Li<sub>2</sub>CaGeO<sub>4</sub> [I-42m, No. 121] was studied in GW (G₀W₀@r2SCAN), where its calculated E<sub>g</sub>^dir equals 7.39 eV, its quasiparticle renormalization factor Z at the VBM equals 0.79, its QP renormalization factor Z<sub>CBM</sub> equals 0.85, its bandgap calculated with spin–orbit coupling (SOC) equals 7.33 eV and its calculated E<sub>g</sub>^dir (with SOC) equals 7.38 eV.
LiAgOsBr<sub>6</sub> [P-31c, No. 163] was studied in HSE06 hybrid DFT, where its calculated E<sub>g</sub>^dir equals 1.20 eV.